Q: What does PBE give for TiCoGa5 (P4/mmm)?
A: The density of states within about 0.4 eV of the Fermi level is 0.444 states/eV per atom.

Task: estimate the PET-MAD-S 1.6 (machine-learned potential) result for a (11-20)-oriented surface of AlCu (P-6m2) (6.9 Å film).
Answer: surface energy 1.3 J/m²

Q: What does PBEsol give for AlGa2BNP3 (Pm)?
A: The highest zone-centre vibration of the computed cell is 728.3 cm⁻¹ and the energy of mixing from Ga3BNP3 and Al3BNP3 in the Amm2 structure is 12.45 meV/atom.

Q: What does PBEsol give for NaLiNb2O6 (R3)?
A: The shear modulus (Hill average) is 38.52 GPa, the Young's modulus (Hill average) is 100.1 GPa, the elastic constant C11 is 209.7 GPa, the elastic constant C12 is 108.9 GPa, the elastic constant C13 is 25.62 GPa and the elastic constant C33 is 100.2 GPa.